First-principles data

ordered RbCuS0.5Te0.5 (#38), neutral Rb monovacancy (V(Rb)) (next to 4 Cu, 4 S and 1 Te), 36-atom cell
functional: RS-DDH
remark: doubtful: the run may have ended in a false, metastable or unconverged electronic or spin state
theoretical largest energy gap near the Fermi level: 1.763 eV
maximum spin magnetic moment on a single atom: 0.085 μB

CaBi2ZrO6 (R3), neutral Ca interstitial, 30-atom cell
functional: DD-r2SCANH+SOC
theoretical largest energy gap near the Fermi level: 2.568 eV
theoretical energy gap between occupied and unoccupied states: 2.568 eV